Crystal	Space group	Functional	Result
Cr$_3$B$_4$	#71	r2SCAN	Drude plasma energy ħΩ_p 2.82 eV; square root of the mean-square Fermi velocity 2.38 ×10⁵ m/s; λ × ρ$_0$ 15.8 ×10⁻¹⁶ Ω m²; lowest Drude plasma frequency 2.34 eV; ω$_p$,max 3.53 eV; product of resistivity and electron mean free path along the most favourable axis 9.93 ×10⁻¹⁶ Ω m²
Sc$_6$CrGa$_2$	#189	r2SCAN	Drude plasma energy ħΩ_p 2.73 eV; square root of the mean-square Fermi velocity 3.10 ×10⁵ m/s; λ × ρ$_0$ 23.5 ×10⁻¹⁶ Ω m²; lowest Drude plasma frequency 1.26 eV; ω$_p$,max 4.38 eV; product of resistivity and electron mean free path along the most favourable axis 10.3 ×10⁻¹⁶ Ω m²
Mg5RhIn2	I4/mmm	r2SCAN	Drude plasma energy ħΩ_p 6.27 eV; square root of the mean-square Fermi velocity 9.62 ×10⁵ m/s; λ × ρ$_0$ 12.6 ×10⁻¹⁶ Ω m²; lowest Drude plasma frequency 6.08 eV; ω$_p$,max 6.37 eV; product of resistivity and electron mean free path along the most favourable axis 12.6 ×10⁻¹⁶ Ω m²
Cs$_3$Np$_3$SnSe$_8$	#166	r2SCAN+rVV10	Drude plasma energy ħΩ_p 1.42 eV; square root of the mean-square Fermi velocity 2.94 ×10⁵ m/s; λ × ρ$_0$ 75.8 ×10⁻¹⁶ Ω m²; lowest Drude plasma frequency 0.25 eV; ω$_p$,max 1.73 eV; product of resistivity and electron mean free path along the most favourable axis 51.2 ×10⁻¹⁶ Ω m²
Np2Sb	P63/mmc	r2SCAN	Drude plasma energy ħΩ_p 2.40 eV; square root of the mean-square Fermi velocity 1.80 ×10⁵ m/s; λ × ρ$_0$ 16.0 ×10⁻¹⁶ Ω m²; lowest Drude plasma frequency 1.90 eV; ω$_p$,max 2.62 eV; product of resistivity and electron mean free path along the most favourable axis 13.1 ×10⁻¹⁶ Ω m²
Sc8P3S4	C2/m	r2SCAN	Drude plasma energy ħΩ_p 2.99 eV; square root of the mean-square Fermi velocity 4.02 ×10⁵ m/s; λ × ρ$_0$ 24.6 ×10⁻¹⁶ Ω m²; lowest Drude plasma frequency 2.83 eV; ω$_p$,max 3.19 eV; product of resistivity and electron mean free path along the most favourable axis 22.2 ×10⁻¹⁶ Ω m²
Ti3V2Si3	P63/mcm	r2SCAN	Drude plasma energy ħΩ_p 1.72 eV; square root of the mean-square Fermi velocity 2.01 ×10⁵ m/s; λ × ρ$_0$ 36.8 ×10⁻¹⁶ Ω m²; lowest Drude plasma frequency 1.43 eV; ω$_p$,max 2.20 eV; product of resistivity and electron mean free path along the most favourable axis 23.9 ×10⁻¹⁶ Ω m²
Rh$_2$ZrGa	#225	r2SCAN	Drude plasma energy ħΩ_p 4.21 eV; square root of the mean-square Fermi velocity 3.59 ×10⁵ m/s; λ × ρ$_0$ 11.3 ×10⁻¹⁶ Ω m²; charge-current spin polarization P$_j$ 14 %
Mg$_2$Pt$_5$In	#55	r2SCAN	Drude plasma energy ħΩ_p 3.79 eV; square root of the mean-square Fermi velocity 4.80 ×10⁵ m/s; λ × ρ$_0$ 18.7 ×10⁻¹⁶ Ω m²; lowest Drude plasma frequency 3.74 eV; ω$_p$,max 3.87 eV; product of resistivity and electron mean free path along the most favourable axis 17.5 ×10⁻¹⁶ Ω m²
Sr3AuSi2	Pnma	r2SCAN	Drude plasma energy ħΩ_p 1.83 eV; square root of the mean-square Fermi velocity 2.79 ×10⁵ m/s; λ × ρ$_0$ 44.7 ×10⁻¹⁶ Ω m²; lowest Drude plasma frequency 0.69 eV; ω$_p$,max 2.94 eV; product of resistivity and electron mean free path along the most favourable axis 18.9 ×10⁻¹⁶ Ω m²
PdPt$_5$Cu$_4$	#123	r2SCAN	Drude plasma energy ħΩ_p 6.21 eV; square root of the mean-square Fermi velocity 4.27 ×10⁵ m/s; λ × ρ$_0$ 6.77 ×10⁻¹⁶ Ω m²; lowest Drude plasma frequency 5.04 eV; ω$_p$,max 6.72 eV; product of resistivity and electron mean free path along the most favourable axis 5.72 ×10⁻¹⁶ Ω m²
BaRhP	#198	r2SCAN	Drude plasma energy ħΩ_p 2.29 eV; square root of the mean-square Fermi velocity 4.16 ×10⁵ m/s; λ × ρ$_0$ 39.8 ×10⁻¹⁶ Ω m²
AuSn$_2$As$_3$	#9	r2SCAN+rVV10	Drude plasma energy ħΩ_p 1.32 eV; square root of the mean-square Fermi velocity 4.79 ×10⁵ m/s; λ × ρ$_0$ 142 ×10⁻¹⁶ Ω m²; lowest Drude plasma frequency 0.95 eV; ω$_p$,max 1.72 eV; product of resistivity and electron mean free path along the most favourable axis 85.8 ×10⁻¹⁶ Ω m²
Zr3Ru4In	R-3m	r2SCAN	Drude plasma energy ħΩ_p 4.04 eV; square root of the mean-square Fermi velocity 4.78 ×10⁵ m/s; λ × ρ$_0$ 16.2 ×10⁻¹⁶ Ω m²; lowest Drude plasma frequency 3.94 eV; ω$_p$,max 4.23 eV; product of resistivity and electron mean free path along the most favourable axis 14.6 ×10⁻¹⁶ Ω m²
KAgF$_5$	#12	r2SCAN	Drude plasma energy ħΩ_p 2.83 eV; square root of the mean-square Fermi velocity 7.82 ×10⁵ m/s; λ × ρ$_0$ 47.9 ×10⁻¹⁶ Ω m²; lowest Drude plasma frequency 0.07 eV; ω$_p$,max 4.89 eV; product of resistivity and electron mean free path along the most favourable axis 16.0 ×10⁻¹⁶ Ω m²
La$_3$Cu$_2$Ga$_9$	#71	r2SCAN	Drude plasma energy ħΩ_p 3.62 eV; square root of the mean-square Fermi velocity 4.64 ×10⁵ m/s; λ × ρ$_0$ 19.3 ×10⁻¹⁶ Ω m²; lowest Drude plasma frequency 3.27 eV; ω$_p$,max 3.81 eV; product of resistivity and electron mean free path along the most favourable axis 17.1 ×10⁻¹⁶ Ω m²
VPt2Au	P4/mmm	r2SCAN	Drude plasma energy ħΩ_p 5.03 eV; square root of the mean-square Fermi velocity 4.55 ×10⁵ m/s; λ × ρ$_0$ 9.89 ×10⁻¹⁶ Ω m²; lowest Drude plasma frequency 3.51 eV; ω$_p$,max 5.64 eV; product of resistivity and electron mean free path along the most favourable axis 8.10 ×10⁻¹⁶ Ω m²
FeRh$_2$O$_6$	#162	r2SCAN+U	Drude plasma energy ħΩ_p 1.65 eV; square root of the mean-square Fermi velocity 1.71 ×10⁵ m/s; λ × ρ$_0$ 32.6 ×10⁻¹⁶ Ω m²; lowest Drude plasma frequency 1.60 eV; ω$_p$,max 1.75 eV; product of resistivity and electron mean free path along the most favourable axis 29.8 ×10⁻¹⁶ Ω m²
Y$_2$ScPt$_7$P$_3$	#119	r2SCAN	Drude plasma energy ħΩ_p 3.19 eV; square root of the mean-square Fermi velocity 4.36 ×10⁵ m/s; λ × ρ$_0$ 23.8 ×10⁻¹⁶ Ω m²; lowest Drude plasma frequency 1.91 eV; ω$_p$,max 3.67 eV; product of resistivity and electron mean free path along the most favourable axis 18.0 ×10⁻¹⁶ Ω m²
BaPd$_2$SnSb	#129	r2SCAN	Drude plasma energy ħΩ_p 4.05 eV; square root of the mean-square Fermi velocity 5.41 ×10⁵ m/s; λ × ρ$_0$ 18.5 ×10⁻¹⁶ Ω m²; lowest Drude plasma frequency 2.33 eV; ω$_p$,max 4.68 eV; product of resistivity and electron mean free path along the most favourable axis 13.8 ×10⁻¹⁶ Ω m²
Ca$_3$Ni$_7$Sn$_2$	#166	r2SCAN	Drude plasma energy ħΩ_p 3.21 eV; square root of the mean-square Fermi velocity 3.70 ×10⁵ m/s; λ × ρ$_0$ 18.8 ×10⁻¹⁶ Ω m²; lowest Drude plasma frequency 1.98 eV; ω$_p$,max 4.81 eV; product of resistivity and electron mean free path along the most favourable axis 8.89 ×10⁻¹⁶ Ω m²
V3GaN	Cmcm	r2SCAN	Drude plasma energy ħΩ_p 2.11 eV; square root of the mean-square Fermi velocity 2.06 ×10⁵ m/s; λ × ρ$_0$ 24.9 ×10⁻¹⁶ Ω m²; lowest Drude plasma frequency 1.72 eV; ω$_p$,max 2.41 eV; product of resistivity and electron mean free path along the most favourable axis 19.7 ×10⁻¹⁶ Ω m²
β-TiFeH	#51	r2SCAN	Drude plasma energy ħΩ_p 3.86 eV; square root of the mean-square Fermi velocity 3.85 ×10⁵ m/s; λ × ρ$_0$ 13.8 ×10⁻¹⁶ Ω m²; lowest Drude plasma frequency 3.57 eV; ω$_p$,max 4.08 eV; product of resistivity and electron mean free path along the most favourable axis 12.1 ×10⁻¹⁶ Ω m²
NiIrCl$_6$	#163	r2SCAN+U+rVV10	Drude plasma energy ħΩ_p 1.01 eV; square root of the mean-square Fermi velocity 1.12 ×10⁵ m/s; λ × ρ$_0$ 59.1 ×10⁻¹⁶ Ω m²; lowest Drude plasma frequency 0.99 eV; ω$_p$,max 1.04 eV; product of resistivity and electron mean free path along the most favourable axis 54.4 ×10⁻¹⁶ Ω m²